crystal  symmetry  functional  energy of formation [eV per atom]
C₅H₇Cl₂N₅  #62  r2SCAN+rVV10  -0.3
EuNi₆S₈  #148  r2SCAN  -0.7
YTi₂Pt₂In₃  #38  r2SCAN  -0.7
NaTl2SbO6  R3  r2SCAN  -1.3
GaBi  #129  r2SCAN+rVV10  0.1
Ca4AgZn3  Pmm2  r2SCAN  -0.3
NbVNiRh  #47  r2SCAN  -0.3
Sc₂Ni₂Zn₃  #12  r2SCAN  -0.4